Task: estimate the DFT-LDA result for a neutral Sn vacancy defect (14-fold site) in NbCo$_2$Sn [Pmma, orthorhombic] (32-atom simulation cell, with respect to the elemental phases) (remark: doubtful: it includes the strain energy of another functional's geometry).
Answer: defect formation enthalpy ΔH$_f$ 3.00 eV

Q: What does TASK give for a neutral Np antisite on the Al site in NpAl$_2$ [Fd-3m, cubic] (24 atoms per supercell) (remark: doubtful: the cells may be in different spin or electronic states, so their differences needn't come from the stated change)?
A: The density of states within about 0.4 eV of the Fermi energy is 1.128 states/eV per atom, the spin polarisation of the electronic states near the Fermi level is 51.42 %, the total magnetization of the cell is 35.94 μB and the largest single-site spin moment (m$_{max}$) is 4.174 μB.

Task: estimate the HISS result for Pd$_4$Bi$_3$ [I4/mmm, tetragonal].
Answer: density of states within about 0.4 eV of the Fermi energy 0.268 states/eV per atom

Task: estimate the DFT (PBEsol) result for a neutral Al antisite on the Nb site in D022 NbAl$_3$ (niobium-rich, 36 atoms/cell).
Answer: defect formation enthalpy ΔH$_f$ 3.56 eV

Q: What does DFT (PBEsol) give for a (10-10) slab of MgSc$_2$SnO$_6$ (slab thickness of about 9 Å, surface indexed in the ordered cell)?
A: The lattice parameter along the a axis is 3.358 Å, the b lattice parameter is 12.56 Å, the mean nearest-neighbour distance is 1.996 Å and the distance between the outermost atomic planes is 7.527 Å.

Task: estimate the r2SCAN meta-GGA result for Pt$_3$Cu$_4$Al [R3m, rhombohedral].
Answer: formation energy per atom -0.12 eV atom⁻¹

Task: estimate the DFT-LDA result for Cr$_2$AgS$_4$ [C2/m, monoclinic].
Answer: density of states within about 0.2 eV of the Fermi energy 0.454 states/eV per atom, spin polarisation of the electronic states near the Fermi level 88.89 % and largest single-site spin moment (m$_{max}$) 2.570 μB

Q: What does r2SCAN+D3(BJ) give for Ti substituting for Au in L12 AuCu3 [Pm-3m] (1 in 8)?
A: The density of states within about 0.4 eV of the Fermi energy is 0.352 states/eV per atom.

Q: What does r2SCAN meta-GGA give for Cd incorporated on the Ga sublattice (site 2 of 2) in InGa$_4$Te$_7$ [Pmn2$_1$, orthorhombic] (1 out of 8)?
A: The total magnetization of the cell is 1 μB and the largest single-site spin moment (m$_{max}$) is 0.227 μB.

Q: What does DFT-LDA give for Cu substituting for Zn (site 6 of 6) in Zn3S2Se [Pm] (1 in 12)?
A: The computed largest E$_g$ near the Fermi energy is 1.415 eV and the computed ε(lowest unoccupied) − ε(highest occupied) is 0.000 eV.

Q: What does r2SCAN meta-GGA give for a neutral In vacancy defect in Zr$_6$MnIn$_2$ [P-62m, hexagonal] (27 atoms per supercell)?
A: The density of states within about 0.4 eV of the Fermi energy is 1.110 states/eV per atom.

Q: What does HSE06 hybrid DFT give for the (110) surface of MgPtNiAl [F-43m] (12.8 Å film) (remark: doubtful: it includes the strain energy of another functional's geometry)?
A: The surface energy is 1.30 J/m^2.

Q: What does r2SCAN meta-GGA give for LiAuH$_2$(11-20) [R-3m, rhombohedral] (4.7 Å thick)?
A: The VBM depth below vacuum is 5.17 eV.

Q: What does HSEsol give for a neutral Se vacancy (site 1 of 4) in SnPt2S2Se4 [Cm] (36-atom cell)?
A: The computed ε(lowest unoccupied) − ε(highest occupied) is 0.696 eV.

Q: What does PET-OMat-S (machine-learned potential) give for Al incorporated on the Cd sublattice in K$_2$NaCdF$_6$ [I4/m, tetragonal] (1 out of 4)?
A: The substitution energy is -8.29 eV.

Q: What does r2SCAN+D3(BJ)-ATM give for a neutral Y vacancy defect (site 2 of 4) in Y$_4$ScSe$_7$ [Cm, monoclinic] (36-atom simulation cell, with respect to the elemental phases) (remark: doubtful: it includes the strain energy of another functional's geometry)?
A: The defect formation enthalpy ΔH$_f$ is 3.05 eV.